Relaxed structures from a DFT study of O on P's site at the In core of the Lomer edge dislocation in InP (F-43m)

They can include metastable forms and reference structures, such as a clean host or a free molecule. Learned potentials proposed many of the starting structures, and made any amorphous part.

The defect in the dipole's cell (In280OP279, charge +1), relaxed in r2SCAN:
560
Lattice="20.6708 -20.9767 -2.0937 20.6722 20.9767 2.0832 0 0 16.707" pbc="T T T"
P 11.023 -5.539 -0.071
In 9.658 -1.307 -0.057
In 12.388 -1.307 -0.057
In 20.699 -18.758 -0.006
P 22.86 -17.26 -0.007
P 18.724 -17.204 -0.007
In 21.256 -12.773 -0.007
In 25.397 -12.812 -0.005
In 17.184 -12.617 -0.019
In 13.134 -12.444 -0.007
P 27.554 -11.355 -0.007
P 23.346 -11.268 -0.007
P 19.276 -11.197 -0.008
P 11.022 -11.092 -0.002
P 15.206 -11.052 -0.035
In 8.949 -6.911 0.013
In 13.096 -6.912 0.012
In 17.199 -6.832 0.002
In 21.207 -6.743 -0.005
In 25.361 -6.738 -0.007
In 29.584 -6.654 -0.007
In 33.804 -6.654 -0.009
P 6.927 -5.437 0.002
P 15.118 -5.438 0.001
P 19.133 -5.227 -0.003
P 23.241 -5.226 -0.006
P 27.417 -5.176 -0.007
P 35.97 -5.176 -0.009
P 31.694 -5.062 -0.008
In 1.564 -0.765 -0.001
In 5.721 -0.845 0.005
In 16.325 -0.845 0.002
In 20.482 -0.766 -0.005
In 24.689 -0.735 -0.007
In 38.699 -0.734 -0.01
In 28.967 -0.646 -0.008
In 34.418 -0.647 -0.009
P 27.511 9.928 2.05
P 20.225 -20.201 2.084
In 23.122 -15.785 2.081
In 18.993 -15.73 2.077
P 25.291 -14.33 2.081
P 21.109 -14.248 2.081
P 17.107 -14.06 2.071
In 19.303 -9.757 2.084
In 23.369 -9.765 2.082
In 27.551 -9.803 2.081
In 11.023 -9.69 2.087
In 15.22 -9.688 2.082
P 8.925 -8.319 2.09
P 13.12 -8.32 2.089
P 17.277 -8.256 2.085
P 25.455 -8.259 2.081
P 21.319 -8.222 2.083
P 29.623 -8.21 2.081
In 11.023 -4.13 2.056
In 7.052 -4.019 2.09
In 14.994 -4.02 2.089
In 18.909 -3.763 2.085
In 23.023 -3.739 2.083
In 27.266 -3.663 2.082
In 36.123 -3.663 2.08
In 31.694 -3.51 2.081
P 9.068 -2.591 2.073
P 12.977 -2.592 2.073
P 5.248 -2.281 2.088
P 16.797 -2.281 2.085
P 20.889 -2.218 2.084
P 25.051 -2.205 2.083
P 38.337 -2.204 2.079
P 29.365 -2.113 2.082
P 34.022 -2.115 2.08
In 8.516 1.971 2.073
In 13.529 1.971 2.071
In 4.21 2.179 2.087
In 17.835 2.179 2.083
In 22.016 2.219 2.082
In 26.103 2.256 2.082
In 37.282 2.252 2.078
In 29.915 2.762 2.081
In 33.468 2.76 2.081
P 11.022 3.188 2.08
P 6.472 3.584 2.078
P 15.572 3.583 2.076
P 19.856 3.717 2.083
P 23.989 3.776 2.081
P 27.809 4.078 2.081
P 35.575 4.073 2.08
P 31.693 4.475 2.082
In 8.945 8.002 2.087
In 13.1 8.002 2.087
In 17.318 8.165 2.086
In 21.459 8.206 2.081
In 25.532 8.364 2.067
In 29.582 8.534 2.077
P 11.022 9.6 2.086
P 15.161 9.622 2.085
P 19.369 9.709 2.083
P 23.44 9.782 2.079
In 25.518 14.147 2.087
In 17.357 14.238 2.084
In 21.509 14.235 2.084
P 19.476 15.752 2.083
P 23.584 15.751 2.084
In 20.695 -18.752 4.172
P 22.859 -17.258 4.171
P 18.721 -17.193 4.172
In 21.264 -12.775 4.171
In 25.401 -12.814 4.167
In 17.206 -12.643 4.172
In 13.134 -12.445 4.173
P 27.557 -11.355 4.168
P 23.352 -11.269 4.169
P 19.284 -11.203 4.172
P 11.023 -11.093 4.173
P 15.23 -11.09 4.172
In 8.952 -6.906 4.174
In 13.093 -6.906 4.173
In 17.2 -6.834 4.172
In 21.21 -6.743 4.171
In 25.362 -6.739 4.17
In 29.584 -6.655 4.169
In 33.803 -6.655 4.168
P 11.023 -5.524 4.173
P 6.926 -5.439 4.174
P 15.12 -5.439 4.173
P 19.134 -5.229 4.172
P 23.243 -5.226 4.171
P 27.418 -5.176 4.17
P 35.97 -5.176 4.168
P 31.694 -5.062 4.169
In 9.654 -1.245 4.174
In 12.392 -1.246 4.174
In 1.561 -0.761 4.177
In 5.718 -0.848 4.175
In 16.327 -0.848 4.172
In 20.485 -0.762 4.172
In 24.69 -0.733 4.171
In 38.698 -0.732 4.167
In 28.967 -0.644 4.17
In 34.417 -0.645 4.169
P 7.939 0.597 4.175
P 14.106 0.597 4.173
P 3.75 0.736 4.176
P 18.295 0.736 4.172
P 22.491 0.776 4.172
P 26.701 0.835 4.171
P 36.685 0.833 4.168
P 30.574 1.383 4.171
P 32.808 1.381 4.171
In 11.022 4.786 4.173
In 6.664 5.076 4.174
In 15.38 5.075 4.172
In 19.593 5.192 4.17
In 23.722 5.25 4.165
In 27.696 5.516 4.168
In 35.691 5.511 4.166
In 31.694 5.834 4.166
P 8.923 6.429 4.174
P 13.121 6.428 4.173
P 17.424 6.646 4.171
P 21.605 6.73 4.169
P 25.607 6.921 4.157
P 29.588 7.146 4.166
P 33.8 7.144 4.165
In 11.023 11.164 4.174
In 15.165 11.174 4.173
In 19.348 11.212 4.171
In 23.414 11.222 4.171
In 27.497 11.29 4.167
P 17.261 12.717 4.172
P 25.44 12.723 4.171
P 13.093 12.767 4.173
P 21.396 12.756 4.171
In 19.695 17.238 4.172
In 23.808 17.214 4.173
P 21.828 18.76 4.172
P 20.227 -20.203 6.259
In 23.12 -15.784 6.259
In 18.992 -15.729 6.265
P 25.282 -14.319 6.258
P 21.108 -14.247 6.261
P 17.106 -14.059 6.273
In 19.303 -9.757 6.259
In 23.369 -9.766 6.258
In 27.551 -9.803 6.257
In 11.023 -9.69 6.26
In 15.22 -9.688 6.263
P 8.925 -8.319 6.258
P 13.12 -8.32 6.257
P 17.277 -8.256 6.259
P 25.455 -8.26 6.258
P 21.32 -8.223 6.259
P 29.623 -8.21 6.257
In 11.023 -4.13 6.291
In 7.052 -4.019 6.258
In 14.994 -4.02 6.257
In 18.909 -3.763 6.258
In 23.023 -3.74 6.259
In 27.266 -3.663 6.258
In 36.123 -3.663 6.256
In 31.694 -3.511 6.257
P 9.068 -2.592 6.274
P 12.977 -2.592 6.275
P 5.248 -2.281 6.263
P 16.797 -2.281 6.26
P 20.889 -2.218 6.259
P 25.051 -2.205 6.259
P 38.337 -2.205 6.255
P 29.365 -2.113 6.258
P 34.022 -2.115 6.256
In 8.515 1.972 6.276
In 13.529 1.971 6.274
In 4.209 2.18 6.264
In 17.836 2.18 6.26
In 22.021 2.225 6.26
In 26.104 2.26 6.259
In 37.282 2.256 6.255
In 29.916 2.768 6.257
In 33.467 2.766 6.257
P 11.022 3.188 6.267
P 6.472 3.585 6.271
P 15.573 3.584 6.269
P 19.857 3.719 6.26
P 23.993 3.786 6.26
P 27.809 4.084 6.258
P 35.575 4.079 6.256
P 31.693 4.483 6.257
In 8.946 8.001 6.26
In 13.099 8.001 6.26
In 17.314 8.163 6.257
In 21.451 8.203 6.259
In 25.509 8.337 6.258
In 29.583 8.534 6.257
P 11.022 9.599 6.261
P 15.159 9.621 6.26
P 19.363 9.708 6.259
P 23.431 9.776 6.258
P 27.486 9.888 6.258
In 25.517 14.144 6.258
In 17.355 14.238 6.261
In 21.507 14.234 6.26
P 23.582 15.749 6.259
P 19.473 15.751 6.26
In 20.698 -18.757 8.348
P 22.858 -17.259 8.348
P 18.723 -17.203 8.349
In 21.256 -12.772 8.349
In 25.395 -12.808 8.347
P 27.553 -11.353 8.346
P 23.344 -11.266 8.348
P 11.023 -11.092 8.349
In 8.949 -6.911 8.335
In 13.097 -6.912 8.334
In 17.199 -6.832 8.343
In 21.208 -6.744 8.347
In 25.361 -6.739 8.346
In 29.584 -6.655 8.345
In 33.804 -6.655 8.344
P 6.927 -5.437 8.346
P 15.118 -5.438 8.345
P 19.133 -5.227 8.346
P 23.241 -5.226 8.347
P 27.417 -5.177 8.346
P 35.971 -5.177 8.344
P 31.694 -5.062 8.345
In 5.72 -0.844 8.345
In 16.325 -0.845 8.342
In 20.483 -0.764 8.347
In 24.689 -0.733 8.347
In 38.699 -0.733 8.343
In 28.967 -0.644 8.346
In 34.417 -0.646 8.344
P 18.294 0.736 8.348
P 22.489 0.774 8.347
P 26.7 0.834 8.346
P 36.686 0.832 8.343
P 30.574 1.382 8.344
P 32.808 1.38 8.343
In 11.022 4.797 8.349
In 6.656 5.097 8.35
In 15.389 5.096 8.347
In 19.595 5.193 8.349
In 27.696 5.516 8.348
In 35.69 5.511 8.346
In 31.694 5.834 8.348
P 13.123 6.436 8.35
P 17.433 6.658 8.349
P 21.607 6.731 8.349
P 29.589 7.146 8.348
P 33.8 7.144 8.347
In 11.023 11.164 8.349
In 15.165 11.174 8.348
In 19.347 11.211 8.348
In 23.414 11.222 8.346
In 27.496 11.29 8.348
P 17.261 12.717 8.349
P 25.44 12.723 8.345
P 13.093 12.766 8.35
P 21.396 12.755 8.347
In 19.694 17.238 8.348
In 23.808 17.214 8.345
P 21.828 18.759 8.347
In 17.184 -12.617 8.364
In 13.134 -12.444 8.353
P 19.275 -11.197 8.352
P 15.206 -11.051 8.38
P 11.023 -5.539 8.418
In 9.658 -1.306 8.404
In 12.388 -1.307 8.404
In 1.562 -0.764 8.352
P 7.962 0.563 8.374
P 14.083 0.563 8.372
P 3.751 0.737 8.353
In 23.723 5.251 8.353
P 8.921 6.436 8.351
P 25.608 6.921 8.359
P 20.226 -20.204 10.436
In 23.121 -15.784 10.436
In 18.995 -15.735 10.437
P 25.281 -14.318 10.435
P 21.107 -14.249 10.437
P 17.107 -14.069 10.44
In 19.286 -9.752 10.44
In 23.359 -9.761 10.437
In 27.547 -9.801 10.435
In 11.023 -9.701 10.434
P 25.448 -8.259 10.435
P 17.259 -8.246 10.437
P 21.305 -8.219 10.438
P 29.621 -8.21 10.434
In 7.027 -4.02 10.431
In 15.018 -4.022 10.431
In 18.905 -3.765 10.434
In 23.019 -3.74 10.435
In 27.264 -3.664 10.434
In 36.125 -3.664 10.432
In 31.694 -3.512 10.434
P 5.247 -2.272 10.437
P 16.798 -2.272 10.434
P 20.885 -2.22 10.437
P 25.048 -2.207 10.435
P 38.34 -2.206 10.432
P 29.364 -2.114 10.434
P 34.023 -2.116 10.432
In 8.507 2.005 10.437
In 13.537 2.004 10.435
In 4.209 2.182 10.44
In 17.836 2.181 10.436
In 22.017 2.22 10.436
In 26.104 2.256 10.436
In 37.282 2.252 10.432
In 29.915 2.762 10.433
In 33.468 2.76 10.433
P 11.022 3.202 10.44
P 6.461 3.603 10.439
P 15.583 3.602 10.436
P 19.857 3.718 10.437
P 23.99 3.776 10.437
P 27.81 4.078 10.434
P 35.575 4.073 10.432
P 31.693 4.475 10.432
In 8.944 8.006 10.439
In 13.101 8.006 10.438
In 17.32 8.169 10.438
In 21.46 8.206 10.438
In 25.532 8.364 10.45
In 29.582 8.535 10.438
P 11.022 9.602 10.439
P 15.162 9.624 10.438
P 19.371 9.712 10.438
P 23.44 9.782 10.438
In 25.518 14.146 10.429
In 17.357 14.238 10.437
In 21.509 14.234 10.435
P 19.476 15.751 10.437
P 23.584 15.75 10.434
In 15.173 -9.632 10.472
P 8.989 -8.239 10.477
P 13.057 -8.24 10.477
P 9.097 -2.677 10.518
P 12.949 -2.678 10.519
P 27.511 9.928 10.466
In 11.022 -4.252 10.599
In 20.698 -18.758 12.525
P 22.858 -17.259 12.524
P 18.723 -17.203 12.525
In 21.258 -12.773 12.525
In 25.396 -12.808 12.524
In 17.195 -12.632 12.526
In 13.128 -12.454 12.527
P 27.553 -11.353 12.523
P 23.345 -11.266 12.524
P 19.276 -11.199 12.526
P 11.023 -11.095 12.527
P 15.212 -11.079 12.526
In 9.133 -6.771 12.528
In 12.911 -6.771 12.526
In 17.134 -6.837 12.526
In 21.174 -6.739 12.525
In 25.348 -6.738 12.524
In 29.58 -6.655 12.523
In 33.808 -6.655 12.522
O 11.023 -5.569 12.526
P 7.009 -5.428 12.527
P 15.036 -5.429 12.526
P 19.079 -5.231 12.525
P 23.219 -5.229 12.524
P 27.409 -5.178 12.523
P 35.978 -5.178 12.521
P 31.694 -5.063 12.522
In 9.653 -1.2 12.527
In 12.393 -1.201 12.528
In 1.561 -0.763 12.529
In 5.715 -0.845 12.529
In 16.33 -0.845 12.526
In 20.484 -0.764 12.525
In 24.69 -0.734 12.524
In 38.699 -0.734 12.52
In 28.967 -0.646 12.522
In 34.417 -0.647 12.521
P 7.925 0.616 12.528
P 14.12 0.616 12.526
P 3.748 0.738 12.529
P 18.297 0.737 12.525
P 22.49 0.773 12.524
P 26.701 0.833 12.524
P 36.685 0.83 12.52
P 30.574 1.38 12.521
P 32.808 1.378 12.521
In 11.022 4.803 12.527
In 6.656 5.097 12.529
In 15.389 5.097 12.526
In 19.594 5.193 12.525
In 23.72 5.245 12.525
In 27.697 5.51 12.524
In 35.689 5.505 12.522
In 31.694 5.825 12.521
P 8.92 6.438 12.528
P 13.124 6.438 12.527
P 17.434 6.658 12.526
P 21.607 6.73 12.525
P 25.606 6.911 12.526
P 29.591 7.138 12.522
P 33.798 7.136 12.521
In 11.023 11.166 12.528
In 15.17 11.176 12.527
In 19.358 11.216 12.527
In 23.43 11.227 12.526
P 17.268 12.718 12.526
P 25.458 12.733 12.523
P 13.096 12.767 12.527
P 21.411 12.759 12.526
In 19.698 17.237 12.525
In 23.812 17.212 12.522
P 21.832 18.758 12.525
In 27.545 11.346 12.558
In 11.023 -4.252 14.453
P 9.097 -2.677 14.536
P 12.949 -2.678 14.536
P 20.228 -20.205 14.612
In 23.121 -15.785 14.613
In 18.995 -15.735 14.613
P 25.281 -14.319 14.613
P 21.107 -14.249 14.612
P 17.107 -14.069 14.612
In 19.287 -9.752 14.611
In 23.36 -9.762 14.612
In 27.547 -9.802 14.612
In 11.023 -9.701 14.62
In 15.173 -9.632 14.58
P 25.448 -8.259 14.612
P 8.989 -8.239 14.578
P 13.057 -8.239 14.576
P 17.259 -8.245 14.615
P 21.306 -8.219 14.612
P 29.621 -8.21 14.611
In 7.027 -4.021 14.623
In 15.018 -4.022 14.622
In 18.905 -3.766 14.615
In 23.019 -3.741 14.612
In 27.264 -3.664 14.611
In 36.125 -3.664 14.609
In 31.694 -3.512 14.61
P 5.247 -2.272 14.62
P 16.798 -2.272 14.617
P 20.884 -2.221 14.612
P 25.048 -2.207 14.612
P 38.34 -2.207 14.608
P 29.364 -2.115 14.611
P 34.023 -2.116 14.609
In 8.507 2.004 14.619
In 13.537 2.004 14.618
In 4.209 2.182 14.619
In 17.836 2.181 14.614
In 22.017 2.219 14.613
In 26.103 2.255 14.612
In 37.283 2.251 14.608
In 29.916 2.76 14.611
In 33.467 2.758 14.61
P 11.022 3.202 14.614
P 6.461 3.603 14.618
P 15.583 3.602 14.616
P 19.857 3.718 14.614
P 23.99 3.776 14.613
P 27.81 4.076 14.611
P 35.574 4.071 14.61
P 31.693 4.474 14.61
In 8.944 8.006 14.617
In 13.1 8.006 14.616
In 17.32 8.168 14.615
In 21.458 8.205 14.613
In 25.521 8.349 14.612
In 29.589 8.524 14.611
P 11.022 9.602 14.616
P 15.162 9.624 14.615
P 19.37 9.711 14.614
P 23.439 9.78 14.612
P 27.505 9.9 14.611
In 25.583 14.142 14.611
In 17.37 14.239 14.615
In 21.543 14.239 14.613
P 19.498 15.748 14.613
P 23.637 15.746 14.612
P 7.962 0.563 16.682
P 14.083 0.563 16.68
P 3.751 0.736 16.706
P 18.294 0.735 16.701
P 22.488 0.771 16.7
P 26.7 0.832 16.7
P 36.686 0.83 16.697
P 30.574 1.38 16.7
P 32.808 1.378 16.7
In 11.022 4.797 16.705
In 6.656 5.096 16.708
In 15.389 5.096 16.705
In 19.594 5.192 16.702
In 23.72 5.245 16.701
In 27.697 5.51 16.699
In 35.689 5.505 16.698
In 31.694 5.825 16.7
P 8.921 6.436 16.705
P 13.123 6.436 16.704
P 17.433 6.657 16.703
P 21.607 6.729 16.701
P 25.606 6.911 16.697
P 29.591 7.138 16.7
P 33.798 7.136 16.699
In 11.023 11.165 16.705
In 15.169 11.175 16.704
In 19.357 11.215 16.702
In 23.43 11.227 16.698
In 27.544 11.347 16.665
P 17.268 12.718 16.703
P 25.458 12.733 16.7
P 13.095 12.767 16.704
P 21.41 12.758 16.7
In 19.698 17.237 16.702
In 23.813 17.212 16.703
P 21.833 18.757 16.7
